Computed values

According to DFT (r2SCAN), Nb3V2Mo (space group Cmmm) has a mean Bader basin volume (Nb) of 17.3 Å³, a mean Bader basin volume (V) of 13.6 Å³ and a mean Bader basin volume (Mo) of 18.9 Å³.
At the DFT (r2SCAN) level, LaMnSi2 (space group Cmcm) shows a mean Bader basin volume (La) of 21.7 Å³, a mean Bader basin volume (Mn) of 14.3 Å³ and a mean Bader basin volume (Si) of 21.2 Å³.
At the DFT (r2SCAN) level, Y3AlGe2 (space group Pnma) shows a mean Bader basin volume (Y) of 18.2 Å³, a mean Bader basin volume (Al) of 17.6 Å³ and a mean Bader basin volume (Ge) of 34.5 Å³.
At the DFT (r2SCAN) level, La2Cu3ZnAl4 (space group P-4m2) shows a mean Bader basin volume (La) of 22.4 Å³, a mean Bader basin volume (Cu) of 23.6 Å³, a mean Bader basin volume (Zn) of 21.4 Å³ and a mean Bader basin volume (Al) of 13.2 Å³.